amorphous InGaZnO₄ with a low mass density of 4.75 g cm⁻³, O atom (neighbours Ga at 1.84 Å (which has 4 O), Zn at 1.89 Å (3 O), In at 2.09 Å (4 O); 2.82 Å from the defect) at an O vacancy (charge +2; the missing O was bonded to 1 In, 1 Ga and 1 Zn; nearest metals In at 2.3 Å, Zn at 2.4 Å, Ga at 2.7 Å, Zn at 2.9 Å and Zn at 3.5 Å) by r2SCAN with a full core hole (remark: such values missed their lab check; a learned potential made the glass; includes a lasting rearrangement of the glass) → E_onset(with defect) − E_onset(without defect) for the same atom's O K-edge absorption 0.25 eV, shift of the intensity-weighted mean energy of the O K-edge absorption vs. the same atom with the defect absent -0.06 eV
non-crystalline In–Ga–Zn oxide with [In]:[Ga]:[Zn] = 4:1:1, O atom (neighbours Ga at 1.94 Å (which has 5 O), Zn at 2.05 Å (4 O), In at 2.21 Å (5 O), In at 2.23 Å (6 O); 2.57 Å from the defect) at an O vacancy (charge +2; the missing O was bonded to 3 In and 1 Zn; nearest metals Zn at 2.1 Å, In at 2.4 Å, In at 2.7 Å, In at 2.8 Å and Ga at 3.2 Å) by r2SCAN with half a core hole (remark: such values missed their lab check; a learned potential made the glass; includes a lasting rearrangement of the glass) → E_onset(with defect) − E_onset(without defect) for the same atom's O K-edge absorption -0.22 eV, shift of the intensity-weighted mean energy of the O K-edge absorption vs. the same atom with the defect absent -0.03 eV
amorphous In-Zn oxide (In:Zn = 1:3), O atom (of a hydroxyl; neighbours Zn at 1.98 Å (which has 4 O), In at 2.17 Å (5 O), Zn at 2.33 Å (5 O); H at 0.996 Å; 1.0 Å from the defect) at interstitial H (charge +1; as a hydroxyl; nearest metals Zn at 2.5 Å, In at 2.6 Å, Zn at 2.6 Å, Zn at 2.6 Å and Zn at 2.6 Å) by r2SCAN with half a core hole (remark: such values missed their lab check; a learned potential made the glass) → E_onset(with defect) − E_onset(without defect) for the same atom's O K-edge absorption 1.96 eV, shift of the intensity-weighted mean energy of the O K-edge absorption vs. the same atom with the defect absent 1.24 eV
amorphous Ga2O3, O atom (neighbours Ga at 1.87 Å (which has 5 O), Ga at 1.89 Å (5 O), Ga at 1.89 Å (4 O); 2.71 Å from the defect) at an O vacancy (charge +2; the missing O was bonded to 3 Ga; nearest metals Ga at 1.9 Å, Ga at 2.1 Å, Ga at 2.3 Å, Ga at 3.0 Å and Ga at 3.1 Å) by r2SCAN with half a core hole (remark: such values missed their lab check; a learned potential made the glass; includes a lasting rearrangement of the glass) → E_onset(with defect) − E_onset(without defect) for the same atom's O K-edge absorption -0.35 eV, shift of the intensity-weighted mean energy of the O K-edge absorption vs. the same atom with the defect absent 0.25 eV
amorphous In2O3, O atom (neighbours In at 2.16 Å (which has 5 O), In at 2.16 Å (5 O), In at 2.23 Å (5 O), In at 2.28 Å (5 O); 2.29 Å from the defect) at an O vacancy (charge +2; the missing O was bonded to 4 In; nearest metals In at 2.2 Å, In at 2.4 Å, In at 2.4 Å, In at 2.7 Å and In at 4.0 Å) by LAK with a full core hole on r2SCAN geometries (remark: such values missed their lab check; a learned potential made the glass) → E_onset(with defect) − E_onset(without defect) for the same atom's O K-edge absorption 0.11 eV, shift of the intensity-weighted mean energy of the O K-edge absorption vs. the same atom with the defect absent -0.29 eV
non-crystalline In–Ga–Zn oxide with [In]:[Ga]:[Zn] = 1:1:4, O atom (neighbours Zn at 1.89 Å (which has 3 O), Zn at 2.05 Å (5 O), Zn at 2.06 Å (4 O), Zn at 2.15 Å (4 O); 2.86 Å from the defect) at an O vacancy (charge 0; the missing O was bonded to 4 Zn; nearest metals Zn at 1.7 Å, Zn at 1.8 Å, Zn at 2.0 Å, Zn at 2.1 Å and Zn at 2.8 Å) by r2SCAN with half a core hole (remark: such values missed their lab check; a learned potential made the glass) → E_onset(with defect) − E_onset(without defect) for the same atom's O K-edge absorption -0.28 eV, shift of the intensity-weighted mean energy of the O K-edge absorption vs. the same atom with the defect absent -0.20 eV
amorphous In-Ga-Zn oxide (In:Ga:Zn = 1:3:2), O atom (neighbours Ga at 1.85 Å (which has 4 O), Zn at 1.90 Å (4 O), Ga at 2.09 Å (5 O); 3.48 Å from the defect) at an O vacancy (charge +2; the missing O was bonded to 3 Ga; nearest metals Ga at 1.7 Å, Ga at 1.9 Å, Zn at 3.1 Å, Zn at 3.3 Å and Ga at 3.4 Å) by r2SCAN with a full core hole (remark: such values missed their lab check; a learned potential made the glass; includes a lasting rearrangement of the glass) → E_onset(with defect) − E_onset(without defect) for the same atom's O K-edge absorption -0.64 eV, shift of the intensity-weighted mean energy of the O K-edge absorption vs. the same atom with the defect absent 0.27 eV
non-crystalline In–Ga–Zn oxide with [In]:[Ga]:[Zn] = 1:1:2, O atom (of a hydroxyl; neighbours Zn at 1.98 Å (which has 4 O), In at 2.19 Å (5 O), In at 2.53 Å (6 O); H at 0.970 Å; 0.97 Å from the defect) at interstitial H (charge +1; as a hydroxyl; nearest metals Zn at 2.3 Å, In at 2.6 Å, In at 2.8 Å, Ga at 2.8 Å and Zn at 3.3 Å) by r2SCAN with a full core hole (remark: such values missed their lab check; a learned potential made the glass) → E_onset(with defect) − E_onset(without defect) for the same atom's O K-edge absorption 2.24 eV, shift of the intensity-weighted mean energy of the O K-edge absorption vs. the same atom with the defect absent 0.83 eV
amorphous In-Zn oxide (In:Zn = 1:1), O atom (neighbours Zn at 1.93 Å (which has 4 O), Zn at 1.96 Å (2 O), Zn at 1.97 Å (5 O), In at 2.12 Å (5 O); 3.06 Å from the defect) at an O vacancy (charge 0; the missing O was bonded to 1 In and 3 Zn; nearest metals Zn at 1.4 Å, Zn at 1.8 Å, Zn at 1.9 Å, In at 2.3 Å and Zn at 3.0 Å) by r2SCAN with half a core hole (remark: such values missed their lab check; a learned potential made the glass) → E_onset(with defect) − E_onset(without defect) for the same atom's O K-edge absorption -0.29 eV, shift of the intensity-weighted mean energy of the O K-edge absorption vs. the same atom with the defect absent -0.04 eV
amorphous ternary oxide containing indium and gallium in a mole ratio of 1 to 1, O atom (of a hydroxyl; neighbours Ga at 1.90 Å (which has 4 O), In at 2.28 Å (6 O), In at 2.56 Å (7 O); H at 0.979 Å; 0.98 Å from the defect) at interstitial H (charge +1; as a hydroxyl; nearest metals Ga at 2.4 Å, In at 2.7 Å, Ga at 3.0 Å, Ga at 3.0 Å and In at 3.1 Å) by r2SCAN with half a core hole (remark: such values missed their lab check; a learned potential made the glass) → E_onset(with defect) − E_onset(without defect) for the same atom's O K-edge absorption 2.16 eV, shift of the intensity-weighted mean energy of the O K-edge absorption vs. the same atom with the defect absent 1.81 eV
amorphous In-Ga-Zn oxide (In:Ga:Zn = 1:2:1), O atom (of a hydroxyl; neighbours In at 2.12 Å (which has 6 O), In at 2.31 Å (6 O); H at 0.967 Å; 0.97 Å from the defect) at interstitial H (charge +1; as a hydroxyl; nearest metals In at 2.7 Å, Ga at 2.9 Å, In at 2.9 Å, Ga at 3.2 Å and Ga at 3.3 Å) by LAK with a full core hole on r2SCAN geometries (remark: such values missed their lab check; a learned potential made the glass; includes a lasting rearrangement of the glass) → E_onset(with defect) − E_onset(without defect) for the same atom's O K-edge absorption 1.79 eV, shift of the intensity-weighted mean energy of the O K-edge absorption vs. the same atom with the defect absent 0.36 eV
amorphous In-Ga-Zn oxide (In:Ga:Zn = 2:1:2), O atom (neighbours Zn at 2.03 Å (which has 4 O), In at 2.09 Å (5 O), In at 2.12 Å (5 O), In at 2.34 Å (6 O); 2.43 Å from the defect) at an O vacancy (charge +2; the missing O was bonded to 2 In and 2 Zn; nearest metals In at 2.4 Å, Zn at 2.7 Å, In at 2.8 Å, Zn at 3.2 Å and In at 3.6 Å) by LAK with a full core hole on r2SCAN geometries (remark: such values missed their lab check; a learned potential made the glass; includes a lasting rearrangement of the glass) → E_onset(with defect) − E_onset(without defect) for the same atom's O K-edge absorption -0.40 eV, shift of the intensity-weighted mean energy of the O K-edge absorption vs. the same atom with the defect absent -0.01 eV
non-crystalline In–Ga–Zn oxide with [In]:[Ga]:[Zn] = 5:1:6, O atom (neighbours In at 2.02 Å (which has 5 O), In at 2.19 Å (6 O), In at 2.20 Å (7 O); 2.93 Å from the defect) at an O vacancy (charge +2; the missing O was bonded to 1 In and 3 Zn; nearest metals Zn at 1.8 Å, Zn at 2.4 Å, Zn at 2.5 Å, Zn at 2.9 Å and In at 3.2 Å) by r2SCAN with half a core hole (remark: such values missed their lab check; a learned potential made the glass) → E_onset(with defect) − E_onset(without defect) for the same atom's O K-edge absorption -0.48 eV, shift of the intensity-weighted mean energy of the O K-edge absorption vs. the same atom with the defect absent -0.21 eV
non-crystalline In–Ga–Zn oxide with [In]:[Ga]:[Zn] = 2:1:1, O atom (neighbours Ga at 1.89 Å (which has 4 O), In at 2.11 Å (6 O), Zn at 2.14 Å (4 O), In at 2.25 Å (6 O); 3.95 Å from the defect) at an O vacancy (charge +2; the missing O was bonded to 2 In, 1 Ga and 1 Zn; nearest metals Zn at 2.2 Å, Ga at 2.4 Å, In at 2.4 Å, In at 2.6 Å and Zn at 3.5 Å) by r2SCAN with half a core hole (remark: such values missed their lab check; a learned potential made the glass) → E_onset(with defect) − E_onset(without defect) for the same atom's O K-edge absorption 0.27 eV, shift of the intensity-weighted mean energy of the O K-edge absorption vs. the same atom with the defect absent 0.04 eV
non-crystalline In–Ga–Zn oxide with [In]:[Ga]:[Zn] = 3:1:2, O atom (neighbours Ga at 1.88 Å (which has 3 O), Zn at 1.96 Å (4 O), In at 2.24 Å (5 O), Zn at 2.31 Å (4 O); 2.24 Å from the defect) at an O vacancy (charge 0; the missing O was bonded to 2 In, 1 Ga and 1 Zn; nearest metals Ga at 1.5 Å, In at 1.9 Å, Zn at 2.0 Å, In at 2.6 Å and Ga at 3.0 Å) by LAK with a full core hole on r2SCAN geometries (remark: such values missed their lab check; a learned potential made the glass) → E_onset(with defect) − E_onset(without defect) for the same atom's O K-edge absorption -0.15 eV, shift of the intensity-weighted mean energy of the O K-edge absorption vs. the same atom with the defect absent -0.43 eV
non-crystalline In–Ga–Zn oxide with [In]:[Ga]:[Zn] = 3:1:1, O atom (neighbours Ga at 1.83 Å (which has 4 O), Zn at 2.02 Å (4 O), In at 2.22 Å (5 O), In at 2.41 Å (6 O); 3.08 Å from the defect) at an O vacancy (charge +2; the missing O was bonded to 2 In, 1 Ga and 1 Zn; nearest metals Zn at 2.1 Å, In at 2.5 Å, In at 2.5 Å, Ga at 2.7 Å and In at 3.5 Å) by LAK with a full core hole on r2SCAN geometries (remark: such values missed their lab check; a learned potential made the glass; includes a lasting rearrangement of the glass) → E_onset(with defect) − E_onset(without defect) for the same atom's O K-edge absorption 0.23 eV, shift of the intensity-weighted mean energy of the O K-edge absorption vs. the same atom with the defect absent -0.24 eV